the reaction Rh(CH2CHCHCH2)(Cp)* + O* → Rh(CH2CHCHCH)(Cp)* + OH* on Rh(100) was studied in harmonic transition-state theory on optB88-vdW//rev-vdW-DF2 (remark: the same calculation in rev-vdW-DF2 missed its lab check on barriers; an adsorbate's ring lies on the surface, and has nearly left its metal), where its log10 of the forward reaction rate per site in s⁻¹ at unit coverages and 200 °C equals -0.3, its log10 of the forward reaction rate per site in s⁻¹ at unit coverages and 300 °C equals 1.7, its log10 of the forward reaction rate per site in s⁻¹ at unit coverages and 400 °C equals 3.2 and its log10 of the reverse rate constant in s⁻¹ at 300 °C, per site at unit coverages equals -0.8. the reaction Co(CH2CHCH2)(CO)3* → Co(CH2CHCH)(CO)3* + H* on Si-terminated CoSi2(111) precovered with 16.1 Si per nm² (1.49 nm² cell) was studied in harmonic transition-state theory on optB88-vdW//rev-vdW-DF2 (remark: the same calculation in rev-vdW-DF2 missed its lab check on clean surfaces' barriers; the barrier may be too low, as DFT didn't follow the whole path; may be too fast, as any rise to the separated fragments isn't counted), where its log10 kf(200 °C) in s⁻¹ equals 7.2, its log10 kf(300 °C) in s⁻¹ equals 8.3, its log10 kf(400 °C) in s⁻¹ equals 9.0 and its log₁₀ of the surface reaction probability per collision from the gas phase at 300 °C equals -1.2. the surface reaction HI_ad → H_ad + I_ad on Ir(111) in the presence of 13.6 preadsorbed F per nm² (lateral cell area: 1.03 nm²) was studied in harmonic transition-state theory on RPBE//rev-vdW-DF2 (remark: an adsorbed state may be short-lived), where its log10 kf(200 °C) in s⁻¹ equals 9.6, its log10 kf(300 °C) in s⁻¹ equals 10.2 and its log10 kf(400 °C) in s⁻¹ equals 10.5. Within harmonic transition-state theory on r²SCAN+rVV10//rev-vdW-DF2, the reaction Ni(CH2CHCH2)(Cp)* + H* → Ni(Cp)* + CH3CHCH2* on Al-terminated NiAl(100) (remark: the same calculation in rev-vdW-DF2 missed its lab check on barriers; no saddle was found on the path) is found to have a log10 of the forward reaction rate per site in s⁻¹ at unit coverages and 200 °C of 3.3, a log10 of the forward reaction rate per site in s⁻¹ at unit coverages and 300 °C of 5.0, a log10 of the forward reaction rate per site in s⁻¹ at unit coverages and 400 °C of 6.3 and a log10 of the reverse rate constant in s⁻¹ at 300 °C, per site at unit coverages of -2.7. Within harmonic transition-state theory on RPBE//rev-vdW-DF2, the surface reaction CCHCH₂O_ads → CH₂CHC_ads + O_ads on single-crystal Pt(111) is found to have a log10 kf(200 °C) in s⁻¹ of 1.2, a log10 kf(300 °C) in s⁻¹ of 3.3, a log10 kf(400 °C) in s⁻¹ of 4.8 and a log10 of the reverse rate constant in s⁻¹ at 300 °C, per site at unit coverages of 3.8. Within harmonic transition-state theory on rev-vdW-DF2, the reaction AlH2(N(CH3)3)* → AlH(N(CH3)3)* + H* on Al/Cu-terminated η2-CuAl(001) (axes b < c < a) (remark: this method missed its lab check on barriers) is found to have a log10 kf(200 °C) in s⁻¹ of 6.9, a log10 kf(300 °C) in s⁻¹ of 8.1, a log10 kf(400 °C) in s⁻¹ of 8.9 and a log10 of the reverse rate constant in s⁻¹ at 300 °C, per site at unit coverages of 9.0. N₂H₄* → NH₂NH* + H* on Ru(101̄5) with 1.2 chd per nm² (1.69 nm² cell, chd: 1,3-cyclohexadiene) was studied in harmonic transition-state theory on RPBE//rev-vdW-DF2, where its log10 kf(200 °C) in s⁻¹ equals 3.9, its log10 kf(300 °C) in s⁻¹ equals 5.5, its log10 kf(400 °C) in s⁻¹ equals 6.7 and its log10 of the reverse rate constant in s⁻¹ at 300 °C, per site at unit coverages equals -0.1. Within harmonic transition-state theory on RPBE//rev-vdW-DF2, the reaction MoCp(CO)2(NO)* → Mo(cyclo[CCHCHCHCH])(CO)2(NO)* + H* on Mo(110) precovered with 9.1 NH per nm² (lateral cell area: 1.75 nm²) (remark: the layer has a lower arrangement that the search missed; the barrier may be too high, as the path starts above the reactants' lowest state; may be too fast, as any rise to the separated fragments isn't counted) is found to have a log10 kf(200 °C) in s⁻¹ of -10.6, a log10 kf(300 °C) in s⁻¹ of -6.4, a log10 kf(400 °C) in s⁻¹ of -3.4 and a log10 of the reactive sticking coefficient at 300 °C, neglecting site blocking by the layer of -8.6. Within harmonic transition-state theory on r²SCAN+rVV10//rev-vdW-DF2, the reaction Al(N(CH3)2)2* → Al(N(CH3)2)* + N(CH3)2* on Al/Cu-terminated θ-CuAl2(101) (remark: the same calculation in rev-vdW-DF2 missed its lab check on barriers; the surface itself rearranges) is found to have a log10 kf(200 °C) in s⁻¹ of 8.2, a log10 kf(300 °C) in s⁻¹ of 9.1, a log10 kf(400 °C) in s⁻¹ of 9.7 and a log10 of the reverse rate constant in s⁻¹ at 300 °C, per site at unit coverages of 6.4. the reaction SiHBr3* → SiHBr2* + Br* on Si-terminated HfSi(210) (axes b < c < a) was studied in harmonic transition-state theory on RPBE//rev-vdW-DF2 (remark: the barrier may be too low, as DFT didn't follow the whole path; it probably has a faster way to split), where its log10 kf(200 °C) in s⁻¹ equals 11.7, its log10 kf(300 °C) in s⁻¹ equals 11.8, its log10 kf(400 °C) in s⁻¹ equals 11.9, its log10 of the reverse rate constant in s⁻¹ at 300 °C, per site at unit coverages equals 2.9 and its log₁₀ of the surface reaction probability per collision from the gas phase at 300 °C equals 0.0. Within harmonic transition-state theory on rev-vdW-DF2, bond scission in SiH₃N(CH₃)₂* giving N(CH₃)₂* and SiH₃* on the Si-terminated (101̄2) facet of TaSi₂ bearing 11.8 Si adatoms per nm² (lateral cell area: 1.53 nm²) (remark: this method missed its lab check on clean surfaces' barriers) is found to have a log10 kf(200 °C) in s⁻¹ of 7.1, a log10 kf(300 °C) in s⁻¹ of 8.0, a log10 kf(400 °C) in s⁻¹ of 8.7, a log10 of the reverse rate constant in s⁻¹ at 300 °C, per site at unit coverages of 0.6 and a log₁₀ of the surface reaction probability per collision from the gas phase at 300 °C of -1.0. Within harmonic transition-state theory on rev-vdW-DF2, the reaction CHCHCHCC* → C2H2* + CHCC* on Hf/N-terminated HfN(100) (remark: this method missed its lab check on barriers) is found to have a log10 kf(200 °C) in s⁻¹ of 0.6, a log10 kf(300 °C) in s⁻¹ of 2.7, a log10 kf(400 °C) in s⁻¹ of 4.2 and a log10 of the reverse rate constant in s⁻¹ at 300 °C, per site at unit coverages of 9.9. Within harmonic transition-state theory on rev-vdW-DF2, the elementary step CoH(PF₃)₄* → Co(PF₃)₄* + H* on CoSi(100) (Co/Si termination, Si precoverage 14.1 nm⁻²) (lateral cell area: 1.56 nm²) (remark: this method missed its lab check on clean surfaces' barriers; the surface itself rearranges; may be too fast, as any rise to the separated fragments isn't counted) is found to have a log10 kf(200 °C) in s⁻¹ of 11.7, a log10 kf(300 °C) in s⁻¹ of 12.0, a log10 kf(400 °C) in s⁻¹ of 12.2 and a log₁₀ of the surface reaction probability per collision from the gas phase at 300 °C of -0.5. the reaction Ti(N(CH3)2)2Cl2* → Ti(N(CH3)2)2Cl* + Cl* on Al-terminated γ-TiAl(110) precovered with 7.3 Cl per nm² (1.37 nm² cell) was studied in harmonic transition-state theory on rev-vdW-DF2 (remark: this method missed its lab check on clean surfaces' barriers; the surface itself rearranges; the layer rearranges into a lower form than its reference; the layer has a lower arrangement that the search missed; the saddle has no imaginary mode on a rigid slab; counts from the reactant's rearranged layer; the top may be too high, as its layer is in a higher form than the reactant's; the search may have missed a lower arrangement of the layer; may include a further rebuilding of the surface; the layer is metastable; may be too fast, as any rise to the separated fragments isn't counted), where its log10 kf(200 °C) in s⁻¹ equals 1.2, its log10 kf(300 °C) in s⁻¹ equals 2.3 and its log10 kf(400 °C) in s⁻¹ equals 3.1. the reaction CH3C(O)CHC(CH2)O* → CH3C(O)CHCCH2* + O* on Si-terminated IrSi(011) (axes b < a < c) precovered with 2.5 OH per nm² (lateral cell area: 1.57 nm²) was studied in harmonic transition-state theory on RPBE//rev-vdW-DF2, where its log10 kf(200 °C) in s⁻¹ equals 3.3, its log10 kf(300 °C) in s⁻¹ equals 5.2, its log10 kf(400 °C) in s⁻¹ equals 6.6 and its log10 of the reverse rate constant in s⁻¹ at 300 °C, per site at unit coverages equals 11.5. the reaction NiCp(NO)* → Ni(Cp)* + NO* on Si-terminated NiSi2(111) precovered with 2.6 N(CH3)2 per nm² (lateral cell area: 1.15 nm²) was studied in harmonic transition-state theory on rev-vdW-DF2 (remark: this method missed its lab check on clean surfaces' barriers; may be too fast, as any rise to the separated fragments isn't counted), where its log10 kf(200 °C) in s⁻¹ equals 8.2, its log10 kf(300 °C) in s⁻¹ equals 9.0, its log10 kf(400 °C) in s⁻¹ equals 9.5 and its log10 of the reactive sticking coefficient at 300 °C, neglecting site blocking by the layer equals 0.0.